Calculated properties

rigid-ion Morse (force field) run on ZrGe2SiO8 [C2], (001) plane strained biaxially by -1.5% finished: strain energy per atom = 0.292 meV/atom, avg. in-plane stress (+ = tension) = -0.142 GPa
PET-OMat-S (machine-learned potential) run on Sc2O3 [R-3c], -2% uniaxial strain along [1-100] finished: strain energy per atom = 3.262 meV/atom, σ (uniaxial, tension positive) = -4.336 GPa
PBEsol+D3(BJ)-ATM run on AlSb [F-43m], -0.8% biaxial strain in the (001) plane finished: strain energy per atom = 0.947 meV/atom, avg. in-plane stress (+ = tension) = -0.674 GPa
PET-OMat-S (machine-learned potential) run on tantalum phosphide [P-6m2], (11-20) plane strained biaxially by -0.75% finished: strain energy per atom = 2.368 meV/atom, avg. in-plane stress (+ = tension) = -3.064 GPa
SevenNet-0 (machine-learned potential) run on Zr2VRu3Si3 [Amm2], -1% biaxial strain in the (001) plane finished: strain energy per atom = 1.849 meV/atom, avg. in-plane stress (+ = tension) = -1.925 GPa
GFN1-xTB (tight binding) run on ordered Sn0.25Si0.25Ge0.5 [P3m1], uniaxial strain ∥ [1-100]: -3% finished: strain energy per atom = 5.243 meV/atom, σ (uniaxial, tension positive) = -2.168 GPa
revPBE run on rocksalt germanium selenide, under biaxial strain of +3% in the (001) plane, other dimensions fixed finished: strain energy per atom = 17.15 meV/atom, avg. in-plane stress (+ = tension) = 3.593 GPa
PET-MAD-S 1.6 (machine-learned potential) run on dhcp aluminum [P6_3/mmc], shear strain of +2.25% between the [1-100] and [11-20] directions finished: strain energy per atom = 0.829 meV/atom, σ_shear = 0.778 GPa
MACE-MPA-0 (machine-learned potential) run on Lu2ScInN4 [I-4m2], (110) plane strained biaxially by -1.5% finished: strain energy per atom = 7.990 meV/atom, avg. in-plane stress (+ = tension) = -6.875 GPa
PET-MAD-S 1.6 (machine-learned potential) run on ZrTaNb2N4 [Pmm2], under biaxial strain of -3% in the (001) plane, other dimensions fixed finished: strain energy per atom = 40.90 meV/atom, avg. in-plane stress (+ = tension) = -21.75 GPa
PET-OMAD-S (machine-learned potential) run on TiWRu2 [P4/mmm], +1.5% biaxial strain in the (001) plane finished: strain energy per atom = 6.145 meV/atom, avg. in-plane stress (+ = tension) = 4.488 GPa
MACE-MPA-0 (machine-learned potential) run on InGa3N2As2 [Pm], uniaxial strain ∥ [010]: +1% finished: strain energy per atom = 0.450 meV/atom, σ (uniaxial, tension positive) = 0.800 GPa
PBE run on WTiCN [P-3m1], +1.5% biaxial strain in the (0001) plane (remark: doubtful: it includes the strain energy of another functional's geometry) finished: strain energy per atom = -2.545 meV/atom
PET-MAD-S 1.6 (machine-learned potential) run on Cu2CdSnO4 [C2/m], (001) plane strained biaxially by -1% finished: strain energy per atom = 2.011 meV/atom, avg. in-plane stress (+ = tension) = -2.333 GPa
PBE run on YInN2 [P4/nmm], uniaxial strain ∥ [110]: +0.8% finished: strain energy per atom = 0.516 meV/atom, σ (uniaxial, tension positive) = 1.564 GPa
revPBE+D3(BJ) run on Sb2S3, sheet, +1.6% biaxial strain in its plane finished: strain energy per atom = 3.268 meV/atom, mean in-plane 2D stress (positive = tensile) = 0.916 N/m
EAM (force field) run on titanium aluminide [P-6m2], (0001) plane strained biaxially by -1% finished: strain energy per atom = 2.075 meV/atom, avg. in-plane stress (+ = tension) = -2.048 GPa
PBEsol+D3(BJ) run on zincblende zinc telluride, (110) plane strained biaxially by -2% finished: strain energy per atom = 7.533 meV/atom, avg. in-plane stress (+ = tension) = -2.096 GPa
PET-OMAD-S (machine-learned potential) run on ordered Ge0.75Sn0.25 [P2_1/m], under biaxial strain of +1.6% in the (001) plane, other dimensions fixed finished: strain energy per atom = 4.886 meV/atom, avg. in-plane stress (+ = tension) = 1.843 GPa
PBE run on GaAl2P2As [Imm2], +4.5% shear strain between [001] and [100] finished: strain energy per atom = 7.891 meV/atom, σ_shear = 2.565 GPa
PBEsol run on BST50 [P4/mmm], uniaxial strain ∥ [001]: +3% finished: strain energy per atom = 8.321 meV/atom, σ (uniaxial, tension positive) = 7.182 GPa
EAM (force field) run on Fe5Co2 [Fmmm], (001) plane strained biaxially by +1.6% finished: strain energy per atom = 6.023 meV/atom, avg. in-plane stress (+ = tension) = 5.051 GPa
MACE-MPA-0 (machine-learned potential) run on ordered Ge0.25Si0.75O2 [C2], under biaxial strain of +1% in the (001) plane, other dimensions fixed finished: strain energy per atom = 0.557 meV/atom, avg. in-plane stress (+ = tension) = 0.566 GPa
PBE+D3(BJ) run on ZrWS4 [P-6m2], (0001) plane strained biaxially by +2% finished: strain energy per atom = 10.17 meV/atom, avg. in-plane stress (+ = tension) = 4.366 GPa
PBE+D3(BJ) run on HfGe2TiO8 [Pmm2], uniaxial strain ∥ [010]: +3% finished: strain energy per atom = 5.098 meV/atom, σ (uniaxial, tension positive) = 5.101 GPa, hole conductivity effective mass (directional harmonic mean) = 3.594 m_0
EAM (force field) run on Ti3MoAl8 [Imm2], (001) plane strained biaxially by -3% finished: strain energy per atom = 6.856 meV/atom, avg. in-plane stress (+ = tension) = -2.374 GPa
PET-OMAD-S+D3(BJ) (machine-learned potential) run on RbCdSb [P4/nmm], under biaxial strain of +2.4% in the (001) plane, other dimensions fixed finished: strain energy per atom = 6.932 meV/atom, avg. in-plane stress (+ = tension) = 1.404 GPa
rVV10 run on ordered W0.25Mo0.75Te2 [Imm2], uniaxial strain ∥ [001]: -0.75% finished: strain energy per atom = 0.493 meV/atom, σ (uniaxial, tension positive) = -0.806 GPa
CHGNet 0.3.0 (machine-learned potential) run on Fe6SnAs [P-6m2], under biaxial strain of -3% in the (0001) plane, other dimensions fixed finished: strain energy per atom = 15.64 meV/atom, avg. in-plane stress (+ = tension) = -7.334 GPa
PBE run on RbKCa2F6 [Fm-3m], uniaxial strain ∥ [001]: +2% finished: strain energy per atom = 2.094 meV/atom, σ (uniaxial, tension positive) = 1.737 GPa
Tersoff (force field) run on ordered Ge0.75Si0.25 [P3m1], (0001) plane strained biaxially by -1.5% finished: strain energy per atom = 5.896 meV/atom, avg. in-plane stress (+ = tension) = -2.982 GPa
r2SCAN+D3(BJ) run on potassium niobate [P4mm], uniaxial strain ∥ [100]: +0.8% finished: strain energy per atom = 0.869 meV/atom, σ (uniaxial, tension positive) = 2.708 GPa